Computed values

crystal; space group; case; theory; result
(010) Au2Ag6Sb surface; Immm, no. 71; 13.0 Å film; DFT (PBEsol); work function 4.3 eV
(100) MgMnP surface; P4/nmm, no. 129; 5.6 Å film; r2SCAN meta-GGA; "density of states within about 0.2 eV of the Fermi level 0.376 states/eV per atom; spin polarisation near the Fermi level -15.24 %; largest spin moment on one atom 3.737 μB"